Calculated properties

With HSE06 hybrid DFT, we obtain for an O vacancy near the interface of Hf0.5Zr0.5O2/SiO2 on Si(001) (1.3 Å into the amorphous SiO2 from interface 4, the lower (001) face of Si against SiO2, at a site bonded to 2 Si) (remark: one site in one model; a metastable level; this method missed its lab check) an ε_vert(+2→+1) − EV(Si) of 0.66 eV, a structural relaxation energy after vertical charging, q = +2 to q = +1 of 0.45 eV and a ΔQ between the relaxed geometries of charge states +2 and +1 of 3.3 amu^½ Å.
Calculations on interstitial Fe near the interface of Si4O5N2 on Si(001) (0.2 Å into the Si from interface 2, bonded to 1 N + 4 Si at charge +2, bonded to 1 N + 5 Si at charge -1) with HSE06 hybrid DFT (remark: one site in one model; one charge is only metastable; includes a wider rearrangement of the stack; not converged with the cell's size; includes rebonding) yield an ε_vert(+2→+1) − EV(Si) of 0.66 eV, a structural relaxation energy after vertical charging, q = +2 to q = +1 of 1.69 eV and a ΔQ between the relaxed geometries of charge states +2 and +1 of 20.2 amu^½ Å.
With HSE06 hybrid DFT, we obtain for nitrogen vacancy near the Si2N2O/Si(001) interface (within a-Si2N2O, 3.3 Å beyond interface 1, first shell of 3 Si) (remark: one site in one model; this method missed its lab check) an ε_vert(-1→0) − EV(Si) of 0.16 eV, a structural relaxation energy after vertical charging, q = -1 to q = 0 of 0.88 eV and a ΔQ between the relaxed geometries of charge states 0 and -1 of 2.2 amu^½ Å.
With HSE06 hybrid DFT, we obtain for interstitial H near the interface of HfO2/SiO2 on Si(001) (1.3 Å into the amorphous SiO2 from interface 1, the upper (001) face of Si against SiO2, bonded to 1 Si at charge +1, bonded to 1 Si at charge -1) (remark: one site in one model; a metastable level; its rebonding leaves an atom further out short of a bond; this method missed its lab check; includes rebonding) an ε_vert(0→-1) − EV(Si) of 1.26 eV, a structural relaxation energy after vertical charging, q = 0 to q = -1 of 1.16 eV and a ΔQ between the relaxed geometries of charge states 0 and -1 of 18.7 amu^½ Å.